Calculated properties

[DFT (r2SCAN)] MgHfPt2As2 (I-42d, no. 122): D_calc = 10.78 g/cc, average distance from each atom to its closest neighbor = 2.637 Å, a-axis lattice constant = 6.104 Å, cell length c = 12.28 Å, average bond length from As to its 10 closest atoms = 2.895 Å
[r2SCAN+D3(BJ)-ATM] Sn4GeSe10 (C2/m, no. 12), nanosheet, 1L nanosheet: formation energy per atom = -0.31 eV atom⁻¹